Task: estimate the r2SCAN result for a Zn atom (bonded to 4 O; 3.46 Å from the defect) at an O vacancy holding one H (charge +1; as H on metal; the missing O was bonded to 1 In, 2 Ga and 1 Zn; nearest metals Ga at 1.7 Å, In at 2.5 Å, Ga at 2.6 Å, Zn at 2.7 Å and Ga at 3.4 Å) in InGaZnO4 in a low-density amorphous state at 5.53 g/cm³ (remark: such values missed their lab check; a learned potential made the glass).
Answer: nuclear quadrupole coupling constant C_Q of ⁶⁷Zn 27.9 MHz and quadrupolar asymmetry parameter η_Q 0.69